{"compound": "magnesium hafnate (MgHfO3)", "space_group": "R-3, rhombohedral", "method": "DFT-PBEsol", "relative permittivity εr (electronic contribution, averaged over directions)": 4.016, "polarization-averaged long-wavelength refractive index": 2.004, "birefringence n∥ − n⊥ relative to the optic axis": -0.151}
{"compound": "Na2 Ni1 O4 Zn1", "space_group": "P2/m, monoclinic", "system": "+2.4% uniaxial deformation along [100]", "method": "DFT-r2SCAN", "longest Ni bond length in the first coordination shell [Å]": 1.926, "mean lateral strain ε_lat [%]": -0.556}
{"compound": "Ba1 Cd1 O2", "space_group": "P3_121, trigonal", "method": "BEEF-vdW", "remark": "doubtful", "hole effective mass mh* harmonically averaged over directions [m0]": 4.277}
{"compound": "ordered In0.5Al0.5N", "space_group": "P3m1, trigonal", "method": "DFT-PBEsol", "computed E_gap [eV]": 0.93, "experimental value": "In0.5Al0.5N (alloy, wurtzite, P63mc): optical gap = 2.56 eV (film, sputtered on sapphire, degenerate n-type 10^20-10^21 cm-3, Burstein-Moss shifted)"}